{"formula": "4H-SiC", "case": "Ti_Si–Cl_C pair, 4H polytype, charge -1, spin 1, on the quasi-cubic site of C and the quasi-cubic site of Si, about Cs symmetry, nucleus: Cl with 2 Si at 2.22 Å and 1 Ti at 2.37 Å, part of the defect, 2.37 Å from the atom with the most spin", "xc": "r2SCAN on HSE06 geometries", "remark": "the isotropic part lacks core polarization; in a test radical the isotropic part was over 25% off the all-electron value", "isotropic ³⁵Cl hyperfine coupling a [MHz]": -0.69, "axial ³⁵Cl hyperfine coupling b (A∥ = a + 2b) [MHz]": 0.49}